We ran RPBE ΔSCF on r²SCAN+rVV10 geometries on a Hf atom (bonded to 3 N and 5 C, and to O of the surface) of intact adsorbed HfCp(NMe2)3 on Ru(0001) slab with an ordered (2×2) overlayer of O adatoms in threefold hcp positions (¼ monolayer) (adsorption density 0.99 nm⁻²) (remark: not checked against measurements; less sure for a transition metal in a compound) and found that its core-level Hf 4f7/2 binding-energy shift (relative to Hf bonded to 3 N and 5 C in gaseous HfCp(NMe2)3, after adding the adsorbate-free surface's work function) is 0.36 eV.

When a single Au atom adsorbed at a close-packed step of Cu(100) is calculated with transition-state theory on RPBE with r²SCAN+rVV10's prefactor (remark: the same calculation in r2SCAN+rVV10 missed its lab check on barriers; the prefactor is assumed, and may be tenfold off), the rate per path of descending the step by exchange (25 °C) is 5.2 s⁻¹, the rate per path of descending the step by exchange (100 °C) is 1100 s⁻¹, the rate per path of descending the step by exchange (250 °C) is 510000 s⁻¹ and the rate per path of descending the step by exchange (400 °C) is 1.5e+07 s⁻¹.

When a Cl atom (bonded to Zr, and to Al of the surface; one of 2 alike) of intact adsorbed ZrCl4 on bare (111)-oriented aluminum surface (adsorption density 0.91 nm⁻²) is calculated with PBEsol ΔSCF on r²SCAN+rVV10 geometries (remark: its lab check passed, but had no case like this), the core-level Cl 2p3/2 binding energy (from the Fermi level, calibrated to one measured line) is 198.95 eV.

We ran r²SCAN+rVV10 on (3-aminopropyl)triethoxysilane adsorbed on amorphous Al2O3 with 7.2 OH per nm² (undissociated, 0.45 molecules/nm²) (remark: one small patch, and a learned potential made the glass; the surface is metastable, as it has a lower form) and found that its shortest bond from adsorbate N to surface Al is 2.01 Å, its shortest hydrogen bond (O-H···O, from the surface's H to the acceptor) is 1.94 Å, its largest change in C-O bond length on adsorption is 0.024 Å, its largest change in Si-O bond length on adsorption is 0.022 Å and its largest change in C-N bond length on adsorption is 0.018 Å.

When the gas-phase reaction ZnH(OMe) → Zn + MeOH is calculated with PBE0-D3(BJ) (remark: not checked against measurements), the reaction enthalpy at 298 K is 19.0 kJ/mol and the reaction entropy at 298 K and 1 bar is 103 J/(mol K).

When a C atom (in C6H10; bonded to 3 H and C; one of 2 alike) of reacted 3-hexyne (inserted into a surface Si-O bond) on dried amorphous SiO2, with strained, exposed Si and 1.4 free OH per nm² (coverage 0.69 per nm²) is calculated with r²SCAN ΔSCF on r²SCAN+rVV10 geometries (remark: its lab check passed, but had no case like this; one small patch, and a learned potential made the glass; the surface is metastable, as it has a lower form; other products may be lower), the core-level C 1s binding energy (from the vacuum level of the adsorbate-free surface, calibrated to one measured line) is 290.44 eV.

When SiHOH(a) → OH(a) + SiH(a) on the tungsten (110) surface is calculated with harmonic transition-state theory on optB88-vdW//rev-vdW-DF2 (remark: the same calculation in rev-vdW-DF2 missed its lab check on barriers), the log10 of the forward rate constant in s⁻¹ (200 °C) is 5.2, the log10 of the forward rate constant in s⁻¹ (300 °C) is 6.4, the log10 of the forward rate constant in s⁻¹ (400 °C) is 7.3 and the log10 of the backward rate constant in s⁻¹ (300 °C, per site at unit coverages) is 5.0.

When an O atom (neighbours Ga at 1.89 Å (which has 4 O), Ga at 1.92 Å (4 O), In at 2.20 Å (5 O), Zn at 2.20 Å (5 O); 2.54 Å from the defect) at an O vacancy (charge +2; the missing O was bonded to 3 In and 1 Ga; nearest metals Ga at 2.2 Å, In at 2.2 Å, In at 2.3 Å, In at 2.6 Å and Ga at 3.4 Å) in amorphous-phase InGaZnO4 (smeared by 1 eV, energy axis anchored to the peak position measured for ZnO) is calculated with r²SCAN with a full core hole (remark: such values missed their lab check; a learned potential made the glass), the onset of the O K-edge absorption (where the cross-section reaches 0.25 Mb) is 532.51 eV, the centroid of the O K-edge absorption (over 528 to 548 eV) is 538.81 eV, the peak energy of the O K-edge absorption (1st of 4 peaks) is 533.9 eV, the peak energy of the O K-edge absorption (2nd of 4 peaks) is 536.8 eV, the peak energy of the O K-edge absorption (3rd of 4 peaks) is 539.3 eV and the peak energy of the O K-edge absorption (4th of 4 peaks) is 545.0 eV.

When oxygen transfer from adsorbed MoOCl to the Si-terminated (10-11) surface of hexagonal MoSi2 to form adsorbed MoCl is calculated with harmonic transition-state theory on RPBE//rev-vdW-DF2, the log10 of the forward rate constant in s⁻¹ (200 °C) is 12.4, the log10 of the forward rate constant in s⁻¹ (300 °C) is 12.6, the log10 of the forward rate constant in s⁻¹ (400 °C) is 12.7 and the log10 of the backward rate constant in s⁻¹ (300 °C, per site at unit coverages) is 8.2.

When the reaction P (adatom) + Si (top layer) → P (top layer) + Si (adatom) (incorporation of an adatom) on clean Si(001)-2×1 at an in-plane strain of −3.0% (surface cell area 2.22 nm²) is calculated with r²SCAN+rVV10, the mean length of the P atom's bonds to the host (as an adatom) is 2.27 Å and the mean length of the P atom's bonds to the host (in the top layer) is 2.29 Å.

We ran r²SCAN+rVV10 on AlMe2Cl adsorbed on hydroxylated monoclinic ZrO2(-111), with 2.3 terminal OH, 2.3 bridging OH and 2.3 H2O per nm² (undissociated, 0.75 molecules/nm²) (remark: not checked against measurements; a bond of the surface opens) and found that its adsorption energy (against half a free [AlMe2Cl]2 molecule) is -1.55 eV.

We ran HISS + one-dimensional multiphonon theory with HSE06 coupling on Nb on Si's site in β-Si3N4 (space group P63/m) (net spin 0 μB at charge +1 and 1 μB at charge 0) (remark: other routes probably dominate; such values missed their lab check badly, and real capture can be far faster) and found that its direct multiphonon capture cross-section at 300 K (hole capture at charge 0) is 2.1e-24 cm².

We ran RPBE on interstitial F at the Σ9 (221)[1-10] symmetric tilt grain boundary in CsCl-type RuAl (1.25 solute atoms per nm²) (remark: not checked against measurements) and found that its segregation energy from the same sort of site in bulk RuAl (negative if bound) (most stable site) is -2.52 eV.

When the gas-phase reaction Sb(NEt2)3 → SbH(NEt2)2 + EtN=CHMe is calculated with ωB97M-V//PBE0-D3(BJ) (remark: not checked against measurements), the reaction enthalpy at 298 K is 88.6 kJ/mol, the Gibbs energy of reaction at 298 K and 1 bar is 28 kJ/mol, the Gibbs energy of reaction at 500 K and 1 bar is -15 kJ/mol and the Gibbs energy of reaction at 700 K and 1 bar is -59 kJ/mol.

When the Mn_Si defect in titanium disilicide (TiSi2) (space group Fddd) is calculated with RPBE on r²SCAN geometries, the magnetic moment of Mn is 2.92 μB.

We ran RPBE//rev-vdW-DF2 on (CH3)3CNH* → (CH3)3CN* + H* on Mo(111) (remark: not checked against measurements) and found that its reaction energy (each species adsorbed separately) is 0.14 eV.

We ran r²SCAN+rVV10 on GaN (wurtzite), B content 4.17% of cation sites ((0001) thin film under -1% biaxial strain, one quasirandom Ga46B2N48 supercell) (remark: not checked against measurements) and found that its electromechanical coupling kt² is 0.9 %.

When the B_i defect in monoclinic hafnium oxide (space group P21/c) (charge -2, spin 1/2, about C1 symmetry, nucleus: Hf with 7 O at 2.03 to 2.29 Å and 1 B at 2.55 Å, 2.55 Å from the atom with the most spin) is calculated with PBEsol on HSE06 geometries (remark: hardly checked against measurements for such a metal; this charge is never the stable one; the orbital term is left out, and may be large; the isotropic part lacks core polarization), the isotropic ¹⁷⁷Hf hyperfine coupling a is -1.93 MHz and the axial ¹⁷⁷Hf hyperfine coupling b (A∥ = a + 2b) is 4.15 MHz.

We ran DFT (r2SCAN) on tetragonal P42/nmc ZrO2 with Ge substituting 25% of the cations (relaxed lattice parameters and positions (zero stress), one Zr24Ge8O64 SQS, no configurational averaging) (remark: not checked against measurements; the tetragonal cell is distorted, and is tetragonal only on average) and found that its mean optical permittivity is 4.78.

We ran r²SCAN with HSE06 band edges on the As_i defect in ordered Hf0.5Zr0.5O2 (space group P-1) (chemically ordered alloy) (remark: a lower state may be missing) and found that its zero phonon line (hole capture at charge -3) is 4.02 eV, its relaxation energy (hole capture at charge -3) is 0.99 eV, its mean phonon energy (hole capture at charge -3) is 51 meV, its lower bound on the Huang Rhys factor (hole capture at charge -3) is 19.4, its classical barrier to nonradiative capture (hole capture at charge -3) is 2.33 eV and its emission width at 300 K (hole capture at charge -3) is 0.61 eV.

We ran r²SCAN ΔSCF on the (C_As–H_i) defect complex in zinc-blende gallium arsenide (charge 0, atom: As with 4 Ga at 2.40 to 2.48 Å, 3.5 Å from the defect) (remark: such values missed their lab check; one k-point can split like atoms by about 0.3 eV) and found that its core-level As 3d binding-energy shift (relative to the perfect crystal) is 0.20 eV, its initial-state part of the As 3d shift (relative to the perfect crystal) is 0.20 eV and its final-state (screening) part of the As 3d shift (relative to the perfect crystal) is 0.00 eV.

We ran PBEsol on r²SCAN geometries on slip by 1/2[1-10] on the (110) plane in hafnium nitride (HfN) (space group Fm-3m) (3% tensile strain normal to the plane, including the work done against the constant normal stress) (remark: not checked against measurements) and found that its unstable stacking fault energy (relaxed only along the normal) is 968 mJ/m².

When the addition MoO2I2(g) + CH3OH(g) → Mo(OHCH2O)(OH)I2(g) is calculated with PW6B95-D3(BJ)//ωB97X-D3(BJ) (remark: not checked against measurements), the reaction enthalpy at 298 K is 14.6 kJ/mol.

We ran r²SCAN + SOC on Ca1 Ge2 Zn2 (space group I4/mmm) (cell and coordinates from the r²SCAN meta-GGA) and found that its product ρλ of resistivity and mean free path (constant mean free path, along a) is 22.6 ×10⁻¹⁶ Ω m², its product ρλ of resistivity and mean free path (constant mean free path, along c) is 27.3 ×10⁻¹⁶ Ω m² and its product ρλ of resistivity and mean free path (constant mean free path, from the conductivity's mean over directions) is 24.0 ×10⁻¹⁶ Ω m².